Calculated properties

Task: estimate the r²SCAN+rVV10 result for an unsupported 8-cation-layer ZrO2 (100) slab cleaved from the cubic Fm-3m phase (bare, held to its symmetry) (remark: not checked against measurements; keeps its phase only while its symmetry is held).
Answer: surface stress σs parallel to the 5.08 Å side of the cell (+ tensile, − compressive) -6.58 N/m, surface stress perpendicular to the 5.08 Å cell edge (tensile positive) -1.01 N/m and unsigned shear surface stress along the cell's 5.08 Å side 0.00 N/m